Relaxed structures from a DFT study of Mg on Al's site at the As core of the 90° Shockley partial in AlAs (F-43m)

They can include metastable forms and reference structures, such as a clean host or a free molecule. Learned potentials proposed many of the starting structures, and made any amorphous part.

The defect in the dipole's cell (Al287As288Mg, net moment 1 μB), relaxed in r2SCAN:
576
Lattice="19.6482 -19.728 0.0167 22.0094 19.728 -0.0284 0 0 16.0645" pbc="T T T"
Al 22.727 -16.02 0.011
Al 17.994 -12.743 0.009
As 10.989 -10.259 0.023
As 17.975 -10.276 0.006
Al 20.298 -9.453 0.004
As 20.343 -6.989 0.004
As 27.238 -6.995 0.002
Al 22.664 -6.16 0.001
Al 29.549 -6.201 0.023
Al 8.613 -6.128 0.017
As 36.291 -3.823 0.005
As 8.522 -3.668 0.017
As 22.799 -3.696 -0.003
As 29.631 -3.736 0.018
Al 3.816 -2.863 0.009
Al 18.215 -2.874 0
As 18.574 -0.43 -0.004
Al 1.106 0.418 0.009
Al 7.932 0.421 0.047
As 35.435 2.801 -0.01
As 21.195 2.873 -0.007
Al 23.527 3.713 -0.01
Al 16.686 3.754 -0.004
As 16.752 6.193 0.005
As 23.636 6.173 -0.003
Al 19.052 6.997 -0.001
Al 25.968 6.99 0.002
Al 32.982 6.977 0.002
As 12.155 9.423 -0.01
As 19.069 9.447 0.007
As 26 9.456 0
Al 14.459 10.217 0.027
Al 21.369 10.281 -0.003
Al 28.326 10.288 0.012
As 21.326 12.74 -0.006
As 28.3 12.754 -0.005
Al 16.728 13.468 0.005
Al 23.632 13.568 -0.011
As 23.517 16.027 -0.023
Al 18.887 16.825 -0.017
As 3.452 -0.414 0.062
Al 30.627 3.683 0.072
As 30.634 6.162 0.052
As 14.433 12.657 0.073
Al 13.987 0.62 0.229
Al 31.957 -2.997 0.266
As 32.526 -0.629 0.872
Al 11.632 0.617 1.39
As 34.826 -0.648 1.793
As 12.258 -3.581 1.864
As 28.863 -0.466 1.934
Al 24.379 0.427 1.925
As 10.967 2.94 1.923
As 16.965 -16.849 2.007
Al 19.278 -16.018 2.014
As 19.169 -13.56 2.014
As 26.063 -13.522 1.991
Al 14.469 -12.771 2.016
Al 21.479 -12.736 2.012
As 14.474 -10.284 2.012
As 21.451 -10.277 2.01
As 28.337 -10.274 1.997
Al 16.81 -9.454 2.015
Al 30.652 -9.521 2.01
Al 9.828 -9.399 2.035
Al 23.758 -9.447 2.009
As 30.647 -7.091 2.016
As 16.858 -6.982 2.02
As 23.793 -6.99 2.007
As 9.842 -6.905 2.023
Al 19.197 -6.165 2.013
Al 26.104 -6.179 2.004
Al 12.192 -6.069 1.955
As 5.032 -3.667 2.026
As 19.334 -3.701 2.017
As 26.205 -3.718 1.997
Al 35.169 -3.076 2.037
Al 21.676 -2.862 2.001
Al 28.515 -2.924 2.01
Al 14.697 -2.829 1.986
As 22.023 -0.412 1.983
Al 17.529 0.415 2.025
Al 39.331 0.427 1.974
As 4.225 2.873 1.998
As 17.763 2.87 2.005
As 24.693 2.878 1.989
Al 34.179 3.567 2.011
Al 20.071 3.704 2.004
Al 27.063 3.681 1.994
Al 6.484 3.762 1.963
Al 13.234 3.804 1.976
As 34.142 6.074 1.998
As 13.295 6.234 2.006
As 20.178 6.161 2.008
As 27.138 6.154 2.008
Al 8.71 7.017 1.958
Al 15.606 6.987 2.014
Al 22.488 6.999 2.005
As 15.614 9.427 2.032
As 22.523 9.461 2.007
As 29.509 9.469 2.026
Al 17.912 10.245 2.018
Al 24.84 10.291 2.007
As 17.875 12.694 2.023
As 24.812 12.756 2.001
Al 20.161 13.544 2.005
Al 27.131 13.596 2.005
As 20.046 16.002 1.992
Al 22.329 16.849 1.986
As 22.007 19.304 1.987
Al 32.947 -6.329 2.133
Al 7.357 -2.8 2.058
As 15.239 -0.423 2.064
Al 4.64 0.43 2.052
As 31.744 2.788 2.137
Al 29.478 6.986 2.057
As 7.025 -0.348 2.175
As 32.912 -3.908 2.285
Al 31.099 0.398 2.518
As 11.794 -0.396 3.704
Al 11.193 -2.776 3.932
As 38.136 -0.429 3.931
Al 27.707 0.416 3.887
Al 35.755 0.401 3.896
As 20.438 -16.851 4.021
Al 22.736 -16.019 4.024
As 15.672 -13.571 4.02
As 22.627 -13.565 4.02
Al 17.998 -12.744 4.02
Al 24.923 -12.737 4.014
As 10.99 -10.278 4.033
As 17.979 -10.28 4.019
As 24.885 -10.288 4.015
Al 20.3 -9.458 4.018
Al 27.189 -9.49 4.008
Al 13.315 -9.409 4.013
As 27.189 -7.051 4.014
As 20.345 -6.996 4.016
As 13.339 -6.915 3.994
Al 29.507 -6.334 4.022
Al 22.663 -6.163 4.013
Al 15.699 -6.129 4.024
Al 8.684 -6.015 4.034
As 29.496 -3.915 4.006
As 15.802 -3.659 4.034
As 22.791 -3.704 4.008
As 8.714 -3.496 4.037
Al 3.796 -2.871 4.024
Al 18.188 -2.859 4.02
Al 25.112 -2.877 4.001
As 3.458 -0.418 4.02
As 25.401 -0.421 3.971
Al 1.131 0.425 4.002
Al 14.09 0.407 4.049
Al 20.913 0.42 4.016
As 28.21 2.843 4.028
As 35.446 2.848 4.003
As 14.324 2.871 3.967
As 21.205 2.872 4.008
As 7.568 3.016 3.997
Al 16.625 3.691 4.006
Al 23.537 3.71 3.998
Al 37.785 3.693 3.984
Al 9.865 3.799 3.953
As 16.722 6.145 4.02
As 9.857 6.237 3.961
As 23.646 6.174 4.008
Al 12.156 7.021 4.008
Al 19.028 6.969 4.015
Al 25.976 7.002 4.01
Al 32.988 6.955 4.013
As 19.058 9.423 4.021
As 12.151 9.453 4.018
As 26.021 9.477 4.011
Al 21.357 10.267 4.015
Al 28.35 10.329 4.024
As 21.32 12.727 4.012
As 28.358 12.816 4.009
Al 16.731 13.484 4.042
Al 23.623 13.559 4.006
As 23.504 16.017 3.995
Al 18.89 16.844 3.994
As 36.301 -3.793 4.067
As 18.564 -0.415 4.069
Al 30.624 3.63 4.139
As 30.642 6.117 4.08
Al 14.47 10.197 4.053
As 14.458 12.626 4.103
Al 8.035 0.622 4.249
Al 31.712 -3.045 4.267
As 31.174 -0.629 4.835
Al 10.38 0.616 5.405
As 28.858 -0.62 5.783
As 34.812 -0.487 5.935
Al 39.309 0.418 5.942
As 10.976 2.946 5.94
As 16.954 -16.855 6.025
Al 19.272 -16.026 6.029
As 19.161 -13.566 6.031
As 26.063 -13.52 6.036
Al 14.508 -12.729 6.029
Al 21.474 -12.744 6.03
As 14.49 -10.255 6.018
As 21.442 -10.285 6.028
As 28.339 -10.272 6.018
Al 23.749 -9.458 6.022
Al 30.65 -9.499 6.044
Al 9.829 -9.409 6.041
Al 16.824 -9.444 6.025
As 16.869 -6.98 6.02
As 23.776 -7.005 6.024
As 9.842 -6.913 6.038
Al 19.204 -6.164 6.023
Al 26.087 -6.213 6.024
Al 12.19 -6.071 6.022
As 26.158 -3.763 6.021
As 5.013 -3.693 6.024
As 19.34 -3.705 6.018
As 12.25 -3.579 6.023
Al 28.47 -3.041 6.007
Al 35.13 -2.952 6.044
Al 21.68 -2.868 6.018
Al 7.329 -2.819 6.028
As 22.024 -0.419 6.02
Al 24.345 0.441 5.995
As 4.218 2.882 6.022
As 17.741 2.862 6.018
As 24.674 2.888 6.014
Al 13.266 3.738 5.979
Al 20.061 3.691 6.013
Al 27.031 3.706 6.012
Al 34.275 3.688 6.048
Al 6.487 3.762 6.031
As 13.29 6.183 6.003
As 20.172 6.151 6.021
As 27.129 6.172 6.024
As 34.193 6.157 6.023
Al 8.714 7.014 5.981
Al 15.597 6.969 6.032
Al 22.484 6.988 6.016
As 22.519 9.45 6.02
As 29.507 9.469 6.034
Al 17.913 10.23 6.032
Al 24.836 10.279 6.018
As 17.885 12.677 6.037
As 24.804 12.742 6.012
Al 20.164 13.549 6.019
Al 27.12 13.578 6.01
As 20.048 16.011 6.005
Al 22.333 16.856 6.002
As 22.016 19.315 5.977
As 30.644 -7.063 6.053
Al 32.948 -6.301 6.114
Al 14.664 -2.807 6.062
As 6.785 -0.41 6.103
Al 4.497 0.427 6.056
Al 17.383 0.418 6.069
Al 29.473 6.987 6.062
As 15.614 9.41 6.058
As 32.911 -3.862 6.201
As 14.992 -0.357 6.183
As 31.941 2.834 6.168
Al 32.597 0.452 6.502
As 10.228 -0.411 7.709
Al 10.846 -2.801 7.941
As 25.539 -0.416 7.946
Al 27.921 0.424 7.906
Al 35.959 0.388 7.902
As 20.433 -16.852 8.04
Al 22.729 -16.019 8.044
As 15.674 -13.561 8.042
As 22.631 -13.559 8.038
Al 18 -12.737 8.042
Al 24.919 -12.698 8.031
As 17.976 -10.272 8.039
As 24.898 -10.25 8.031
Al 20.299 -9.452 8.037
Al 27.209 -9.452 8.026
Al 13.323 -9.434 8.032
As 13.367 -6.957 8.01
As 20.341 -6.989 8.037
As 27.233 -6.999 8.034
Al 15.718 -6.155 8.032
Al 22.661 -6.161 8.034
Al 8.613 -6.128 8.047
As 36.282 -3.802 8.032
As 8.523 -3.668 8.049
As 15.851 -3.695 8.029
As 22.792 -3.698 8.03
Al 3.819 -2.862 8.042
Al 18.213 -2.876 8.032
Al 25.116 -2.864 8.023
As 18.572 -0.431 8.027
As 38.27 -0.438 7.977
Al 1.116 0.421 8.039
Al 20.895 0.421 8.013
As 35.467 2.826 8.046
As 7.626 2.887 8.013
As 21.192 2.872 8.024
As 28.236 2.864 7.998
As 14.391 3.016 8.017
Al 23.523 3.714 8.021
Al 37.791 3.701 8.02
Al 9.878 3.779 7.955
Al 16.687 3.752 8.03
As 9.853 6.217 7.984
As 16.752 6.191 8.041
As 23.633 6.173 8.028
Al 12.161 6.988 8.012
Al 19.052 6.994 8.032
Al 25.963 6.992 8.032
Al 32.986 6.965 8.037
As 12.156 9.424 8.022
As 19.072 9.443 8.04
As 25.999 9.457 8.03
Al 21.37 10.279 8.03
Al 28.323 10.291 8.037
As 21.33 12.738 8.027
As 28.299 12.757 8.024
Al 16.724 13.479 8.034
Al 23.635 13.567 8.022
As 23.522 16.027 8.01
Al 18.887 16.826 8.014
As 10.988 -10.269 8.054
Al 29.544 -6.212 8.056
As 29.61 -3.746 8.052
As 3.46 -0.413 8.094
Al 7.933 0.422 8.082
Al 30.636 3.633 8.13
As 30.645 6.121 8.066
Al 14.46 10.217 8.063
As 14.433 12.66 8.111
Al 31.931 -3.017 8.27
Al 13.988 0.619 8.261
As 32.481 -0.609 8.785
Al 11.632 0.617 9.424
As 34.783 -0.62 9.802
As 12.258 -3.581 9.896
As 16.972 -16.846 10.048
Al 19.283 -16.016 10.05
As 19.171 -13.558 10.047
As 26.063 -13.522 10.024
Al 21.48 -12.736 10.045
As 14.474 -10.283 10.046
As 21.451 -10.277 10.042
As 28.337 -10.274 10.03
Al 16.81 -9.454 10.049
Al 30.653 -9.52 10.042
Al 23.757 -9.447 10.042
As 30.646 -7.09 10.049
As 23.791 -6.991 10.04
Al 19.196 -6.165 10.046
Al 26.101 -6.182 10.039
Al 12.193 -6.069 9.987
As 26.199 -3.721 10.031
Al 21.674 -2.863 10.036
Al 14.698 -2.829 10.018
As 28.831 -0.47 9.952
As 22.015 -0.413 10.016
Al 24.366 0.43 9.964
Al 39.338 0.43 9.996
As 4.225 2.873 10.032
As 10.967 2.941 9.955
As 17.763 2.869 10.038
As 24.688 2.88 10.018
Al 20.071 3.702 10.038
Al 27.056 3.685 10.029
Al 6.484 3.762 9.997
Al 13.234 3.804 10.009
As 34.143 6.075 10.037
As 13.295 6.234 10.039
As 20.179 6.159 10.041
As 27.136 6.158 10.033
Al 8.711 7.018 9.99
Al 15.606 6.989 10.048
Al 22.489 6.998 10.039
As 22.524 9.46 10.04
As 29.509 9.471 10.043
Al 17.913 10.244 10.046
Al 24.84 10.29 10.039
As 17.876 12.693 10.046
As 24.813 12.756 10.034
Al 20.161 13.544 10.035
Al 27.132 13.596 10.036
As 20.048 16.002 10.02
Al 22.331 16.848 10.015
As 22.012 19.304 10.01
Al 14.47 -12.769 10.053
Al 9.828 -9.398 10.063
As 16.857 -6.982 10.053
As 9.842 -6.904 10.053
As 5.034 -3.667 10.059
As 19.333 -3.701 10.05
Al 35.15 -3.053 10.059
Al 28.507 -2.928 10.053
Al 7.358 -2.799 10.09
As 15.24 -0.423 10.097
Al 4.642 0.43 10.086
Al 17.531 0.414 10.059
Al 34.18 3.568 10.061
Al 29.477 6.989 10.065
As 15.613 9.43 10.068
Al 32.938 -6.305 10.161
As 7.026 -0.348 10.209
As 31.745 2.782 10.185
As 32.891 -3.874 10.307
Al 31.063 0.393 10.519
As 11.796 -0.396 11.736
As 38.144 -0.43 11.937
Al 27.706 0.419 11.922
Al 24.922 -12.738 12.047
As 24.884 -10.289 12.048
Al 27.187 -9.491 12.041
Al 13.316 -9.403 12.046
As 27.186 -7.055 12.047
As 20.346 -6.996 12.049
As 13.34 -6.91 12.026
Al 22.663 -6.162 12.047
As 29.5 -3.924 12.039
As 22.792 -3.703 12.042
Al 25.113 -2.875 12.038
Al 11.194 -2.775 11.964
As 25.398 -0.418 12.002
Al 1.127 0.423 12.033
Al 35.756 0.388 11.964
As 14.324 2.871 11.999
As 21.206 2.872 12.042
As 7.568 3.016 12.029
Al 16.626 3.691 12.039
Al 23.538 3.71 12.032
Al 37.77 3.688 12.022
Al 9.865 3.799 11.986
As 9.857 6.237 11.993
As 23.649 6.174 12.041
Al 12.156 7.023 12.041
Al 19.029 6.97 12.047
Al 25.98 7.003 12.043
Al 32.984 6.968 12.048
As 26.023 9.477 12.043
Al 21.358 10.267 12.047
As 21.319 12.727 12.043
As 28.36 12.815 12.039
Al 23.623 13.558 12.038
As 23.503 16.017 12.027
Al 18.885 16.845 12.017
As 20.438 -16.852 12.057
Al 22.736 -16.02 12.058
As 15.671 -13.573 12.055
As 22.626 -13.566 12.053
Al 17.997 -12.746 12.053
As 10.991 -10.266 12.064
As 17.979 -10.281 12.052
Al 20.3 -9.458 12.05
Al 29.503 -6.336 12.057
Al 15.7 -6.127 12.058
Al 8.684 -6.014 12.066
As 36.299 -3.801 12.073
As 15.803 -3.657 12.067
As 8.714 -3.495 12.069
Al 3.795 -2.872 12.057
Al 18.189 -2.859 12.054
As 3.455 -0.419 12.051
As 18.565 -0.414 12.104
Al 14.092 0.407 12.082
Al 20.914 0.42 12.054
As 35.432 2.841 12.054
As 28.206 2.851 12.052
As 16.723 6.146 12.052
As 30.629 6.16 12.087
As 19.058 9.424 12.051
As 12.15 9.455 12.05
Al 14.465 10.212 12.083
Al 28.352 10.327 12.05
As 14.448 12.644 12.131
Al 16.729 13.483 12.061
Al 30.608 3.687 12.168
Al 31.7 -3.004 12.302
Al 8.035 0.622 12.285
As 31.216 -0.605 12.806
Al 10.379 0.616 13.435
As 28.895 -0.619 13.782
Al 28.483 -3.03 14.034
As 34.858 -0.558 13.96
Al 24.358 0.439 14.034
Al 39.298 0.409 13.971
As 10.977 2.945 13.972
As 24.676 2.888 14.047
Al 13.266 3.738 14.011
Al 20.063 3.693 14.047
Al 27.033 3.706 14.043
As 13.29 6.184 14.035
Al 8.714 7.014 14.014
Al 22.487 6.989 14.049
As 24.803 12.742 14.045
Al 20.16 13.55 14.049
Al 27.121 13.574 14.042
As 20.042 16.011 14.032
Al 22.327 16.855 14.032
As 22.011 19.314 14.006
As 16.947 -16.862 14.057
Al 19.265 -16.03 14.062
As 19.159 -13.569 14.064
As 26.063 -13.521 14.068
Al 14.508 -12.719 14.062
Al 21.472 -12.745 14.062
As 21.442 -10.286 14.061
As 28.34 -10.272 14.05
As 14.494 -10.247 14.051
Al 23.749 -9.457 14.054
Al 30.65 -9.496 14.077
Al 9.829 -9.402 14.073
Al 16.827 -9.44 14.058
As 30.646 -7.062 14.086
As 16.872 -6.976 14.053
As 23.778 -7.004 14.057
As 9.842 -6.908 14.07
Al 32.943 -6.274 14.149
Al 19.207 -6.162 14.056
Al 26.089 -6.21 14.057
Al 12.191 -6.068 14.055
As 26.169 -3.76 14.053
As 5.012 -3.696 14.056
As 19.343 -3.703 14.052
As 12.251 -3.576 14.056
Al 35.16 -2.966 14.07
Al 21.683 -2.866 14.052
Al 7.327 -2.819 14.061
Al 14.665 -2.805 14.095
As 6.78 -0.411 14.135
As 22.032 -0.418 14.056
Al 4.492 0.425 14.09
Al 17.384 0.419 14.102
As 4.218 2.881 14.055
As 17.743 2.863 14.051
Al 34.212 3.711 14.074
Al 6.486 3.762 14.064
As 20.174 6.153 14.054
As 27.131 6.173 14.057
As 34.197 6.18 14.055
Al 15.595 6.972 14.061
Al 29.472 7.001 14.093
As 15.611 9.415 14.084
As 22.52 9.451 14.053
As 29.506 9.48 14.066
Al 17.912 10.232 14.06
Al 24.837 10.278 14.051
As 17.882 12.678 14.062
As 32.916 -3.839 14.235
As 14.993 -0.356 14.216
As 31.864 2.963 14.162
Mg 32.617 0.551 14.608
As 10.228 -0.411 15.74
Al 35.954 0.349 15.908
Al 27.971 0.419 15.919
As 13.369 -6.953 16.042
Al 10.845 -2.801 15.973
As 25.571 -0.413 15.981
As 38.28 -0.44 16.02
Al 20.899 0.422 16.046
As 7.626 2.886 16.045
As 28.24 2.867 16.03
As 14.391 3.016 16.049
Al 37.762 3.686 16.043
Al 9.878 3.778 15.986
As 9.853 6.216 16.016
Al 12.16 6.988 16.044
As 20.43 -16.854 16.071
As 15.669 -13.571 16.072
As 22.63 -13.56 16.07
Al 24.918 -12.697 16.063
As 24.899 -10.249 16.064
Al 13.324 -9.429 16.064
Al 27.21 -9.448 16.058
Al 15.72 -6.152 16.064
As 15.852 -3.693 16.061
Al 25.125 -2.859 16.052
